DFT results

When the (101) surface plane of NiAlNO (#129) (9.4 Å thick) is calculated with DFT (LDA), the vacuum work function is 4.42 eV.
We ran DFT (LDA) on a neutral missing F atom (VF) (site 2 of 8) in CaZn3F8 (#8) (36-atom supercell, elemental reference states) (remark: doubtful: it includes the strain energy of another functional's geometry) and found that its energy of formation is 5.70 eV.
When an O-for-F substitution (OF) in RhF3 (#227) (sublattice concentration 1/24) is calculated with DFT (PBEsol), the substitution energy is 1.04 eV.
We ran DFT (LDA) on Ba2WO3F4 (#9) and found that its calculated E_g is 3.62 eV.
When the (110) surface plane of Y2PdGa (#225) (5.0 Å thick) is calculated with MACE-MPA-0 (machine-learned potential), the specific surface energy is 0.86 J m⁻².
When the (11-20) surface plane of hexagonal Ta2N (#162) (5.3 Å thick) is calculated with hybrid DFT (HSE06), the N(E) within ~0.2 eV of E_F is 0.664 states/eV per atom.
When the (101) surface plane of Ti2Ta2NbRu5 (#123) (12.0 Å thick) is calculated with DFT (PBEsol), the vacuum work function is 3.91 eV.
We ran DFT (PBEsol) on the (100) surface plane of ErRu2Si2 (#139) (4.1 Å thick) and found that its average distance from each atom to its closest neighbor is 2.458 Å, its film thickness (nucleus to nucleus) is 2.198 Å and its separation of the closest pair of atoms is 2.332 Å.
When AgCrSnSe4 (#74) is calculated with DFT (r2SCAN), the mean atomic volume is 23.9 Å³/atom.
When LaPdSi (#109) is calculated with DFT (LDA), the calculated E_g is 0.00 eV.
When the (001) surface plane of SrPdP (#198) (12.7 Å thick) is calculated with r²SCAN+SOC, the calculated E_g is 0.00 eV.
We ran DFT (PBEsol) on the (0001) surface plane of CoPd (#166) (8.4 Å thick) and found that its N(E) within ~0.2 eV of E_F is 1.073 states/eV per atom, its spin polarisation of the electronic states near the Fermi level is -59.27 % and its maximum atom-resolved spin moment is 1.883 μB.